According to r²SCAN, the Ti_Hf–In_Hf center in monoclinic hafnium dioxide (most stable geometry for each charge state) (remark: the pair may not be bound; the supercell may bias an open shell's anisotropy; not checked against measurements) has a lowest eigenvalue of the elastic dipole tensor in charge state -2, with the Fermi level at the VBM (positive for lattice expansion) of -0.8 eV, an intermediate principal value of the elastic dipole tensor (positive = expansive) for charge state -2, Fermi level at the VBM of 2.5 eV and a highest principal component of the elastic dipole tensor, P_max (charge state -2, Fermi level at the valence band maximum, positive for expansion of the host) of 9.1 eV. According to rev-vdW-DF2, the band of the Si-O stretch of O bonded to Mg and Si (one mode per cell) at the reacting site after the step Mg-O-H* + HfCl4 → Mg-O-HfCl3* + HCl (earlier: MgCp2 binds at O-H and loses Cp as CpH, then H2O replaces the grafted group's Cp with OH, releasing CpH) on α-cristobalite SiO2(101) with 4.9 single silanols per nm² (1.6 nm² cell) (remark: the product may have lower forms) has a mean length of the bonds involved in the stretch of 1.582 angstrom.